Crystal; Space group; Method; Result
PdCuAu₂; P4/mmm; r²SCAN; "number of 4d electrons per palladium atom in filled states 9.5; barycentre of the filled part of the Pd 4d band referenced to the Fermi energy -2.30 eV; number of 3d electrons per copper atom in filled states 9.8; barycentre of the filled part of the Cu 3d band referenced to the Fermi energy -2.12 eV; number of 5d electrons per gold atom in filled states 9.7; barycentre of the filled part of the Au 5d band referenced to the Fermi energy -4.36 eV"
SrPt6Ga4; P-6m2; r²SCAN; "number of 5d electrons per platinum atom in filled states 9.0; barycentre of the filled part of the Pt 5d band referenced to the Fermi energy -3.58 eV; number of 4s electrons per gallium atom in filled states 1.2; barycentre of the filled part of the Ga 4s band referenced to the Fermi energy -7.32 eV; number of 4p electrons per gallium atom in filled states 2.2; barycentre of the filled part of the Ga 4p band referenced to the Fermi energy -4.28 eV"